Simulation summary

1. TaCp2N adsorbed on N-terminated ε-TaN(10-11): rev-vdW-DF2 (remark: an adsorbate's ring lies on the surface, and has nearly left its metal) minimum bond length from adsorbed-species tantalum to surface nitrogen 1.99 angstrom, shortest adsorbate-surface Ta-Ta bond length 2.91 angstrom, minimum bond length from adsorbed-species carbon to surface tantalum 2.33 angstrom, minimum bond length from adsorbed-species hydrogen to surface tantalum 2.21 angstrom, minimum bond length from adsorbed-species nitrogen to surface tantalum 2.05 angstrom, longest Ta-C bond length in the adsorbate 2.55 angstrom